Calculated properties

Within r2SCAN+rVV10, a surface Co atom (bonded to 9 Co, and to F of the adsorbate; 0.1 Å above the adsorbate-free surface's top heavy atom; one of 3 alike) beside intact adsorbed MoF6 on bare Co(0001) (coverage 1.19 per nm²) (remark: at best metastable, as a reacted form is lower) is found to have a smallest bond length d(Co–Co) of 2.43 Å, an upper end of the Co–Co bond-length range of 2.53 Å and a Co–F bond length to the adsorbate of 2.03 Å.